formula	case	theory	remark	lower limit of log10 of the uptake rate on Mo(110) over that on AlN (250 °C)	lower limit of log10 of the uptake rate on Mo(110) over that on AlN (400 °C)	lower limit of log10 of the uptake rate on Mo(110) over that on AlN (550 °C)	upper limit of log10 of the uptake rate on Mo(110) over that on AlN (250 °C)	upper limit of log10 of the uptake rate on Mo(110) over that on AlN (400 °C)	upper limit of log10 of the uptake rate on Mo(110) over that on AlN (550 °C)
clean Mo(110) versus NH₂-terminated AlN(0001) with one quarter of the top Al atoms carrying NH₃ instead	initial uptake of MoCl5 after the inhibitor acetylacetone (enol) (100 Pa; a full layer wherever it stays), precursor supplied at 10 Pa	transition-state theory on rev-vdW-DF2//r2SCAN+rVV10 (no better than guessing on published processes)	this method missed its lab check on sticking probabilities; first steps on ideal surfaces, not a film's selectivity; the limits are for a further step that takes 1 s or no time; this approach missed its lab check on selectivity; uptake on AlN may be too low; uptake on Mo(110) is rough	-3.3	-5.5	-6.9	4.6	1.0	0.8